Computed values

At the r2SCAN+rVV10 level, antipolar orthorhombic (Pbca) ZrO2 with Y on 6.25% of the cation sites and Nb on 6.25% of the cation sites (clamped to the polar phase's (001) plane at -2% biaxial strain, in its own lowest orientation, one quasi-random Zr28Y2Nb2O64 cell) shows an O effective coordination number of 3.4 and a d<sub>mean</sub>(O), bond length of 2.143 Å.

At the r2SCAN+rVV10 level, polar orthorhombic (Pca21) Hf0.5Zr0.5O2 with Al on 6.25% of the cation sites and compensating vacancies on 1.56% of the O sites (clamped to the polar phase's (001) plane at -1% biaxial strain, in its own lowest orientation, one quasi-random Hf15Zr15Al2O63 cell) shows an O effective coordination number of 3.3 and a d<sub>mean</sub>(O), bond length of 2.108 Å.

At the r2SCAN+rVV10 level, wurtzite AlN carrying Mg on the cation sublattice at 2.08% site occupancy and O on the anion sublattice at 2.08% site occupancy (stress-free, one quasi-random Al47MgN47O cell) shows an O effective coordination number of 3.8 and a d<sub>mean</sub>(O), bond length of 1.922 Å.

At the r2SCAN+rVV10 level, Pca2₁ Hf<sub>0.5</sub>Zr<sub>0.5</sub>O<sub>2</sub> with 6.25% Y on cation sites, compensated by vacancies on 1.56% of O sites (clamped to the polar phase's (001) plane at -3% biaxial strain, in its own lowest orientation, one quasi-random Hf15Zr15Y2O63 cell) shows an O effective coordination number of 3.4 and a d<sub>mean</sub>(O), bond length of 2.131 Å.